| Crystal | Symmetry | System | Theory | Remark | Result |
|---|---|---|---|---|---|
| Mg1 O6 Po1 Sr2 | C2/m | Po_Sr×, 30-atom supercell, referenced to the pure elements | PBEsol | - | defect formation enthalpy ΔHf 4.6 eV |
| Hf4 Mg1 S8 | C2/m | Va_Hf× (site 1 of 2), 26-atom supercell, referenced to the pure elements | r2SCAN+SOC | doubtful: it includes the strain energy of another functional's geometry | defect formation enthalpy ΔHf 3.2 eV |
| Sc2 Si1 Zr6 | Immm | - | MS-B86bl | doubtful: it includes the strain energy of another functional's geometry | formation energy from the elements -0.1 eV per atom |
| Cr4 S8 Sn1 | F-43m | (001)-oriented surface, thickness t = 15.0 Å | HSE06 | - | highest spin magnetic moment among all atomic sites 2.984 Bohr magnetons |
| Mg3Nb6O11 | P-3m1 | W substituting for Mg (6-fold site), 1 in 6 | r2SCAN+rVV10 | - | M_tot per cell 2.001 Bohr magnetons; highest spin magnetic moment among all atomic sites 1.044 Bohr magnetons |
| Al1 Ba2 Zn1 | R3m | (11-20)-oriented surface, thickness t = 4.5 Å | HSE06 | doubtful: it includes the strain energy of another functional's geometry | surface formation energy 0.5 J/m2 |
| Cr1 Mo3 Nb4 | P4/mmm | (110)-oriented surface, thickness t = 6.7 Å | SOGGA | - | workfunction 4.6 eV |
| TaTi4C5 | I4/m | (001) surface, 8.7 Å film | r2SCAN | - | mean nearest-neighbour (NN) spacing 2.123 Å; film thickness measured between the outermost atomic centers 6.598 Å; shortest interatomic distance 2.055 Å |
| Hf1 Ni4 Si2 | P4_2/mnm | Ga_Si, substituted fraction x = 1/8 | HSE06 | - | near-Fermi-level density of states (DOS, window half-width ≈ 0.4 eV) 0.503 states/eV per atom |
| Ag1 Cu1 La2 | P4/mmm | (110)-oriented surface, thickness t = 10.5 Å | HISS | doubtful | near-Fermi-level density of states (DOS, window half-width ≈ 0.2 eV) 0.819 states/eV per atom |
| ordered In0.8Ga0.2As | I-4 | - | MACE-MPA-0 (machine-learned potential) | - | C44 32.75 GPa; Poisson's ratio (Voigt–Reuss–Hill average) 0.318; empirically estimated Vickers hardness 3.377 GPa; longitudinal wave speed cL in a polycrystal 3.991 km/s; isotropic aggregate VS 2.061 km/s; Debye temperature from elastic constants 224.9 K |
| Co1 Cu3 Ni1 | Imm2 | - | PBEsol+DMFT | - | maximum dynamically screened moment of a d shell in the paramagnetic state 1.162 Bohr magnetons; largest instantaneous d-shell moment m_inst 1.683 Bohr magnetons; quasiparticle mass enhancement 2.780 |